Computed values

amorphous SiO2 with 4.1 OH per nm², reaction O-H* + Hf(NO3)4 → O-Hf(NO3)3* + HNO3, 1.45 nm² cell
functional: HSE06-D3(BJ)//r²SCAN+rVV10
remark: r2SCAN+rVV10 missed its lab check on barriers; one patch of a glass that a learned potential made; the slab has a lower form
E_a from the adsorbed state: 1.09 eV
ΔE_TS (vs. separated reactants): -0.35 eV

Si(100)-(2×1), with one Cl on each dimer atom, etch step Cl2(g) → Cl (held as an anion, near the surface but with no covalent bond to it) + Cl (on a further Si and a further Si), with the surface's Si-Si parted (the first reaction of Cl2 near the Ge-Si back bond of (*Si)2(*SiCl)GeCl; Ge in place of the reacting Si atom), 1.18 nm² cell
functional: r²SCAN+rVV10
remark: this method missed its lab check on barriers; another bond may react more easily
intrinsic activation energy (relative to the adsorbed reactant): 0.80 eV
apparent activation barrier relative to the separated reactants: 0.60 eV
reverse barrier: 0.39 eV
overall barrier (largest rise from any state to a later one): 0.80 eV